Calculated properties

- HfMoTe2SeS [P-3m1], temperature: 300, doping: 20: r2SCAN with spin-orbit coupling conductivity effective mass at an electron concentration of 10²⁰ cm⁻³ and 300 K 0.58 m0, (S²σ)_max for electron doping (CRTA, τ = 10 fs, T = 300 K) 9.4 μW/(cm K²), n-type PF_max (best axis, 300 K, τ = 10 fs) 14.2 μW/(cm K²), p-type conductivity mass at 300 K and a doping level of 10²⁰ cm⁻³ 1.92 m0